Calculated properties

formula & symmetry & method & remark & maximum zone-center phonon frequency (no LO-TO splitting) [1/cm] \\
\hline
ZrNbSi & No. 156 & MACE-MPA-0 (machine-learned potential) & without LO-TO splitting & 337 \\